AlSbTeZn (Cc) by an optimally tuned hybrid (PBE-based, with a spin-orbit correction) -> theoretical excess of the least direct gap over the band gap, by the optimally tuned hybrid 0.05 eV
BaSrAlTaO6 (P63/mmc) by an optimally tuned hybrid (PBE-based, with a spin-orbit correction) -> theoretical excess of the least direct gap over the band gap, by the optimally tuned hybrid 0.00 eV
SiC (Pbca) by an optimally tuned hybrid (PBE-based) -> theoretical excess of the least direct gap over the band gap, by the optimally tuned hybrid 0.39 eV, tuned share of exact exchange at short range 25.1 %, spread of the Wannier function that it's tuned on 2.00 Å²
beta-Ga2O3 by an optimally tuned hybrid (PBE-based, with a spin-orbit correction) -> theoretical excess of the least direct gap over the band gap, by the optimally tuned hybrid 0.00 eV
Al2CuN4P (Pmn21) by an optimally tuned hybrid (PBE-based, with a spin-orbit correction) -> theoretical excess of the least direct gap over the band gap, by the optimally tuned hybrid 0.26 eV
CsGaS2-mC16 (C2/c) by an optimally tuned hybrid (PBE-based, with a spin-orbit correction) -> theoretical excess of the least direct gap over the band gap, by the optimally tuned hybrid 0.01 eV
AlAs2Ca3NaSe2 (P21/c) by an optimally tuned hybrid (PBE-based, with a spin-orbit correction) -> theoretical excess of the least direct gap over the band gap, by the optimally tuned hybrid 0.05 eV
GaO6ScTe (P42nm) by an optimally tuned hybrid (PBE-based, with a spin-orbit correction) -> theoretical excess of the least direct gap over the band gap, by the optimally tuned hybrid 0.00 eV
HgZn2Te3 (Cc) by an optimally tuned hybrid (PBE-based, with a spin-orbit correction) -> theoretical excess of the least direct gap over the band gap, by the optimally tuned hybrid 0.00 eV
CsSbSe2 (P-1) by an optimally tuned hybrid (PBE-based, with a spin-orbit correction) -> theoretical excess of the least direct gap over the band gap, by the optimally tuned hybrid 0.06 eV
magnesium zinc oxide MgZn3O4 (Pmn21) by an optimally tuned hybrid (PBE-based, with a spin-orbit correction) -> theoretical excess of the least direct gap over the band gap, by the optimally tuned hybrid 0.00 eV
Si2SeS3 (P42/nmc) by an optimally tuned hybrid (PBE-based, with a spin-orbit correction) -> theoretical excess of the least direct gap over the band gap, by the optimally tuned hybrid 0.02 eV
gallium aluminum nitride GaAlN2 (P3m1) by an optimally tuned hybrid (PBE-based, with a spin-orbit correction) -> theoretical excess of the least direct gap over the band gap, by the optimally tuned hybrid 0.00 eV
Ba3Sr3Be2O8 (R32) by an optimally tuned hybrid (PBE-based, with a spin-orbit correction) -> theoretical excess of the least direct gap over the band gap, by the optimally tuned hybrid 0.00 eV
magnesium cadmium telluride MgCdTe2 (I-42d) by an optimally tuned hybrid (PBE-based, with a spin-orbit correction) -> theoretical excess of the least direct gap over the band gap, by the optimally tuned hybrid 0.00 eV
bismuth gallium selenide BiGaSe3 (Ama2) by an optimally tuned hybrid (PBE-based, with a spin-orbit correction) -> theoretical excess of the least direct gap over the band gap, by the optimally tuned hybrid 0.02 eV
B2N8Zn9 (P213) by an optimally tuned hybrid (PBE-based, with a spin-orbit correction) -> theoretical excess of the least direct gap over the band gap, by the optimally tuned hybrid 0.00 eV
calcium lead cadmium fluoride CaPbCdF6 (P3m1) by an optimally tuned hybrid (PBE-based, with a spin-orbit correction) -> theoretical excess of the least direct gap over the band gap, by the optimally tuned hybrid 0.89 eV
yttrium selenide Y2Se3 (R-3m) by an optimally tuned hybrid (PBE-based, with a spin-orbit correction) -> theoretical excess of the least direct gap over the band gap, by the optimally tuned hybrid 0.65 eV
barium copper thorium sulfide Ba2Cu2ThS5 (C2/m) by an optimally tuned hybrid (PBE-based, with a spin-orbit correction) -> theoretical excess of the least direct gap over the band gap, by the optimally tuned hybrid 0.09 eV
monoclinic Cu2GeS3 by an optimally tuned hybrid (PBE-based, with a spin-orbit correction) -> theoretical excess of the least direct gap over the band gap, by the optimally tuned hybrid 0.00 eV
Cs2GeSe3 (C2/m) by an optimally tuned hybrid (PBE-based, with a spin-orbit correction) -> theoretical excess of the least direct gap over the band gap, by the optimally tuned hybrid 0.09 eV
As2Ca2O7 (P41212) by an optimally tuned hybrid (PBE-based, with a spin-orbit correction) -> theoretical excess of the least direct gap over the band gap, by the optimally tuned hybrid 0.09 eV
actinium indium oxide AcInO3 (Pnma) by an optimally tuned hybrid (PBE-based, with a spin-orbit correction) -> theoretical excess of the least direct gap over the band gap, by the optimally tuned hybrid 0.00 eV